{"compound": "diffusion of the pair of substitutional S and a vacancy on Si sites along the (103)[010] symmetric tilt grain boundary in C11b MoSi2", "method": "RPBE", "remark": "not checked against measurements", "energy of the defect at the boundary minus that of the same defect in bulk MoSi₂ [eV]": -1.26}
{"compound": "diffusion of the interstitial O along the coincidence interface of tetragonal MoSi2(110) with β-Si3N4(0001)", "system": "coincidence-site match of 3:1 surface cells, θ = 29.9°, Si₃N₄ strain 3.1%, 2.8%", "method": "r2SCAN", "remark": "this method missed its lab check; an idealized interface; some host atoms leave their sites in the lowest form", "energy of the defect at the boundary minus that of the same defect in bulk MoSi₂ [eV]": -4.05}
{"compound": "diffusion of the interstitial H along the coincidence interface of tetragonal MoSi2(110) with Ru(0001)", "system": "commensurate 7:19 supercell, rotated 4.2°, with Ru strained 1.6%/1.3%", "method": "RPBE", "remark": "the same calculation in r2SCAN missed its lab check; an idealized interface", "energy of the defect at the boundary minus that of the same defect in bulk MoSi₂ [eV]": -0.91}